Calculated properties

rhombohedral tetrapotassium cadmium hexachloride (space group R-3c) / r2SCAN+rVV10 / elastic stiffness constant C11: 34.6 GPa / elastic stiffness constant C12: 14.9 GPa / elastic stiffness constant C13: 13.1 GPa / elastic stiffness constant C33: 42.7 GPa / elastic stiffness constant C44: 13.6 GPa / elastic stiffness constant C14: 0.6 GPa
trigonal ZrPd3Zn2 (space group P-3m1) / r2SCAN meta-GGA / elastic stiffness constant C11: 211 GPa / elastic stiffness constant C12: 134 GPa / elastic stiffness constant C13: 122 GPa / elastic stiffness constant C33: 204 GPa / elastic stiffness constant C44: 18.3 GPa / elastic stiffness constant C14: 24.7 GPa
tetragonal Ca10Ge6F (space group I-42m) / r2SCAN meta-GGA / elastic stiffness constant C11: 86.6 GPa / elastic stiffness constant C12: 15.2 GPa / elastic stiffness constant C13: 35.6 GPa / elastic stiffness constant C33: 54.8 GPa / elastic stiffness constant C44: 29.8 GPa / elastic stiffness constant C66: 38.6 GPa
Hf2ON2 (space group P1) / r2SCAN meta-GGA / elastic stiffness constant C11: 384 GPa / elastic stiffness constant C12: 152 GPa / elastic stiffness constant C13: 150 GPa / elastic stiffness constant C22: 373 GPa / elastic stiffness constant C23: 151 GPa / elastic stiffness constant C33: 362 GPa
orthorhombic AgSn2Te3 (space group Immm) / r2SCAN+rVV10 / elastic stiffness constant C11: 84.3 GPa / elastic stiffness constant C12: 27.4 GPa / elastic stiffness constant C13: 51.1 GPa / elastic stiffness constant C22: 112 GPa / elastic stiffness constant C23: 27.1 GPa / elastic stiffness constant C33: 81.7 GPa
orthorhombic MgAgZn2 (space group Pmmn) / r2SCAN meta-GGA / elastic stiffness constant C44: 16.8 GPa / elastic stiffness constant C55: 39.7 GPa / elastic stiffness constant C66: 44.7 GPa
orthorhombic Pt6Cu5As (space group Immm) / r2SCAN meta-GGA / elastic stiffness constant C44: 71.8 GPa / elastic stiffness constant C55: 93.5 GPa / elastic stiffness constant C66: 76.2 GPa
triclinic Li2Ca2Si5O13 (space group P-1) / r2SCAN meta-GGA / elastic stiffness constant C24: -6.7 GPa / elastic stiffness constant C25: 3.9 GPa / elastic stiffness constant C26: -8.8 GPa / elastic stiffness constant C34: 0.0 GPa / elastic stiffness constant C35: 0.2 GPa / elastic stiffness constant C36: -0.1 GPa